DFT results

compound, case, theory, remark, log₁₀(k/s⁻¹) from the initial state at 100 °C, log₁₀(k/s⁻¹) from the initial state at 200 °C, log₁₀(k/s⁻¹) from the initial state at 300 °C, log₁₀(k/s⁻¹) from the initial state at 400 °C
α-cristobalite SiO2(101) surface with 4.9 single silanol groups/nm², "reaction O-SiHCl2* + OH → O-SiCl2* + H2O (hydrogen abstraction by a radical; following O-H* + SiHCl3 → O-SiHCl2* + HCl; the grafted Si is bonded to one O of the surface), 1.63 nm² cell", transition-state theory on HSE06-D3(BJ)//r2SCAN+rVV10, not checked against measurements; a higher saddle may lie on the way; depends by tenths of an eV on whether the radical is hydrogen-bonded; depends on whether the radical takes a hydrogen bond; the saddle covers only a later part of the step, -5.2, -1.6, 0.7, 2.3